First-principles data

formula & system & method & remark & result \\
\hline
otherwise H-covered Si(110) & reaction AsH3(g) → AsH2* + H* (dissociative adsorption) at two top atoms that surface each other across a trough (bare Si and bare Si), 1.25 nm² cell & r2SCAN+rVV10 & this method missed its lab check on barriers; no saddle was found; the barrier from the intact adsorbed state is unknown & activation energy from the start of the reaction path 0.00 eV \\
polycrystalline Ag (fcc) line with a 0.5 nm nonconducting liner & trench twice as deep as wide, 295 K, diffuse walls, grains as long as the conductor is wide & r2SCAN + a Boltzmann-Landauer line model & not checked against measurements; some of the line model's inputs missed their lab checks; the grain boundaries' resistance may not be converged; the grain boundaries' resistance may depend on the cell & resistance per unit length for a 8 nm wide trench 1170 Ω/μm; resistance per unit length for a 10 nm wide trench 589 Ω/μm; resistance per unit length for a 15 nm wide trench 177 Ω/μm; resistance per unit length for a 20 nm wide trench 78.2 Ω/μm; resistance per unit length for a 50 nm wide trench 6.78 Ω/μm \\
amorphous In-Ga oxide (In:Ga = 3:1) & O atom (of a hydroxyl; neighbours In at 2.13 Å (which has 6 O), Ga at 2.20 Å (5 O), In at 2.25 Å (5 O); H at 0.972 Å; 0.97 Å from the defect) at interstitial H (charge +1; as a hydroxyl; nearest metals In at 2.8 Å, Ga at 2.9 Å, In at 2.9 Å, In at 3.1 Å and In at 3.1 Å), 1 eV broadening, energy scale calibrated to ZnO's measured peak & LAK with a full core hole on r2SCAN geometries & not checked against measurements; a learned potential made the glass; includes a lasting rearrangement of the glass & oxygen K-edge photoabsorption cross section at peak 1 of 3 1.68 Mb; maximum cross-section σ_max of O K-edge absorption peak 2 of 3 0.83 Mb; O K-edge NEXAFS cross section at the 3rd of 3 maxima 0.61 Mb \\
α-cristobalite SiO₂(101) slab bearing 4.9 single silanols (≡Si-OH) per square nanometer of surface & loss peak (mostly the O-H stretch of OH bonded to Si) in the infrared difference spectrum (after less before, reacting groups only, field normal to the surface, 20 cm-1 line width) of the step O-H* + GaMe3 → O-GaMe2* + CH4, 1.6 nm² cell & r2SCAN+rVV10 & not checked against measurements; the product may have lower forms & per-cell reduction in infrared intensity IIR, from peak height as a single-line equivalent 8.9 km/mol \\